First-principles data

Task: estimate the GGA-PBEsol result for the band of the antisymmetric Hf-N stretch of NH2 bonded to Hf (mixed with the rock of NH2 bonded to Hf; one mode per cell) at the reacting site after the step N-Hf(NH2)(NEtMe)2* + NH3 → N-Hf(NH2)2(NEtMe)* + HNEtMe (earlier: Hf(NEtMe)4 binds at N-H and loses NEtMe as HNEtMe, then NH3 replaces the grafted group's NEtMe with NH2, releasing HNEtMe) on (0001) surface of β-Si3N4 bearing 6.0 NH2 and 6.0 NH per square nanometer (slab model with a cell area of 1.5 nm²) (remark: such values missed their lab check in r2SCAN+rVV10; the product may have lower forms; less sure, as it couples to atoms that were held).
Answer: harmonic vibrational frequency 518 cm-1

Task: estimate the r²SCAN result for a Pt_C center in diamond (carbon) (total magnetization (μB): 0 for q = +2, 1 for q = +1) (remark: this method missed its lab check).
Answer: double donor level (+1/+2) above E_v 0.83 eV and double donor level (+1/+2) below E_c 3.53 eV

Q: What does r²SCAN give for an O atom (bonded to 2 In and 1 Zn; 2.85 Å from the defect) at an O vacancy holding one H (charge -1; as H on metal; the missing O was bonded to 3 In and 1 Zn; nearest metals In at 1.8 Å, In at 2.2 Å, Zn at 2.2 Å, In at 2.3 Å and Zn at 3.7 Å) in amorphous In-Ga-Zn oxide (In:Ga:Zn = 2:1:2) (remark: such values missed their lab check; a learned potential made the glass; it may ionize in a larger cell; metals trap two of the electrons, and in HSE06 such forms are almost never as stable as charge +1)?
A: The electric quadrupole coupling constant C_Q of the O-17 nucleus is 5.97 MHz and the η (EFG) is 0.24.

Q: What does RPBE on r2SCAN geometries give for interstitial Zr in amorphous ZrB2 (optimized from starting points in the largest free-volume pockets, avg. over sites) (remark: not checked against measurements; a learned potential made the glass; the glass settled further at some sites)?
A: The incorporation energy with respect to bulk Zr is 0.57 eV.

Task: estimate the PBE0-D3(BJ)//ωB97X-D3(BJ) result for the protolytic elimination of CH4 from Ta(CH3)3Cl2 + HCl to form Ta(CH3)2Cl3 in the gas phase (remark: the same calculation in ωB97M-V missed its lab check on transition metals' reaction enthalpies).
Answer: H(products) − H(reactants) at 298 K -155.4 kJ/mol

Q: What does PBE0-D3(BJ)//ωB97X-D3(BJ) give for the gas-phase dissociation La(NH2)(NEtMe)2 → La(NH2)(NEtMe) + NEtMe (remark: not checked against measurements)?
A: The D_0 is 3.29 eV.

Q: What does HSE06+D3(BJ) give for near-interface V_O, amorphous Al2O3 on 1L MoS2 (3-coordinated site (all Al) in amorphous Al2O3, 4.4 Å away from interface 1) (remark: one site in one model; includes a wider rearrangement of the stack; not converged with the cell's size; a lower structure may be missing; this method missed its lab check)?
A: The Hubbard U of the defect level, U_eff, with q = +1 as the middle charge state is -0.45 eV.

Task: estimate the RPBE//rev-vdW-DF2 result for the reaction CH2CH(O)CCH* → CHCCH(CH)O* + H* on Rh(100).
Answer: E_a from the adsorbed reactant 0.56 eV

Task: estimate the RPBE//r2SCAN+rVV10 result for the reaction Si-O-H* + Ti(OMe)4 → Si-O-Ti(OMe)3* + MeOH (next cycle's ligand exchange; following O-H* + SiCl4 → O-SiCl3* + HCl and then O-SiCl3* + H2O → O-SiCl2(OH)* + HCl and then O-SiCl2(OH)* + H2O → O-SiCl(OH)2* + HCl and then O-SiCl(OH)2* + H2O → O-Si(OH)3* + HCl; the grafted Si is bonded to one O of the surface) on α-cristobalite SiO2(101) with a single-silanol density of 4.9 nm⁻² (computational cell spanning 1.63 nm^2) (remark: not checked against measurements).
Answer: ΔE_ads of the pre-reaction complex (negative when bound) 0.13 eV, reaction energy from separated reactants to separated products 0.18 eV, ΔE from infinitely separated reactants to infinitely separated products for the best of the sites tested 0.41 eV, ΔE_rxn from separated reactants to products still adsorbed on the surface 0.14 eV and desorption energy of the gaseous byproduct 0.04 eV

Task: estimate the r²SCAN result for N_i–P_N in wurtzite gallium(III) nitride (P63mc) (charge 0, Cs symmetry, local vibrational mode: the 2nd highest of 4).
Answer: mode kinetic energy fraction on the defect N 0.55, mode kinetic energy fraction on the larger contributor of 2 nearby N atoms 0.18, mode kinetic energy fraction on the smaller contributor of 2 nearby N atoms 0.17 and angle between the c axis and the displacement of the defect N atom 90 °

Q: What does HSE give for an O vacancy (charge +1; the missing O was bonded to 2 Ga and 2 Zn; nearest metals Zn at 1.7 Å, Ga at 1.8 Å, Ga at 2.2 Å, Zn at 2.9 Å and Ga at 3.6 Å) in amorphous ternary oxide containing gallium and zinc in a mole ratio of 1 to 2 (remark: not checked against measurements; a learned potential made the glass)?
A: The relative energy E_rel (zero at the mean of the two neighboring charge states, positive for a never-stable form) is 1.15 eV.

Task: estimate the ωB97M-V/SMD//B3LYP-D4 result for the aqueous cleavage of the Al-O bond of AlCl2(H2O)-OAl(OH)2(H2O) (a cluster model of Al2O3) by H2O2 (keeping its O-O bond) (3 further explicit waters, etchant at 1 mol/L, a path on which the metal first binds the new group) (remark: this method missed its lab check; includes the metal's uptake of water; the metal may hold too few waters; forms with a further bridge, which can be much lower, were left out).
Answer: ΔG_RC relative to isolated reactants (T = 25 °C) -30.7 kJ/mol, Gibbs free energy difference ΔG at 25 °C of transition state 1 (Al-O formation accompanied by H transfer) with respect to the sum of the isolated reactants 8.8 kJ/mol, ΔG(separated reactants → intermediate) at 25 °C, with the bond still intact and a new ligand other than water on the metal -25.1 kJ/mol, Gibbs free energy change ΔG on going from the separated reactants to the second TS (Al–O scission) at 25 °C 22.3 kJ/mol and ΔG of the product complex vs. separated reactants (25 °C) -2.3 kJ/mol

Task: estimate the HSE result for a Zn_i center in luzonite Ga0.75Al0.25As (chemically ordered alloy) (remark: the guest may have taken a host atom's site).
Answer: r_min(Zn–As), charge state q = 0 2.35 Å

Q: What does HSE give for S_C–Ge_Si in 4H-silicon carbide (P63mc) (C(h) and Si(h) sites, M = 0 μB (q = +2) and 1 μB (q = +1)) (remark: the pair isn't bound at some charges; from an extrapolated curve; such barriers missed their lab check, and real ones can be far lower)?
A: The ΔE_b for electron capture, q = +2 (classical, from potential energy curves along the configuration coordinate) is 0.12 eV.

Task: estimate the r²SCAN result for platinum dialuminide (Fm-3m) (fluorite, sheared on the (111) plane in the [11-2] direction, all other stresses relaxed to zero).
Answer: Al–Al distance for the most elongated Al–Al neighbor pair under 0% shear strain 2.949 Å, Al–Al distance for the most elongated Al–Al neighbor pair under 1.4% shear strain 2.965 Å, Al–Al distance for the most elongated Al–Al neighbor pair under 3.5% shear strain 2.990 Å, Al–Al distance for the most elongated Al–Al neighbor pair under 7% shear strain 3.037 Å, Al–Al distance for the most elongated Al–Al neighbor pair under 10.5% shear strain 3.091 Å and Al–Al distance for the most elongated Al–Al neighbor pair under 14% shear strain 3.163 Å

Q: What does HSE06 ΔSCF on r2SCAN+rVV10 geometries give for an O atom (bonded to C, and to Hf of the surface) of intact adsorbed HCOOH on hydroxyl-covered monoclinic HfO2(001) with a bridging OH density of 7.6 × 10¹⁴ cm⁻² (coverage = 0.95/nm2) (remark: its lab check passed, but had no case like this; at best metastable, as a reacted form is lower)?
A: The E_B(O 1s) (adsorbate-free surface E_vac = 0, calibrated to one experimental line) is 538.20 eV and the O 1s CLS relative to the substrate component is 2.89 eV.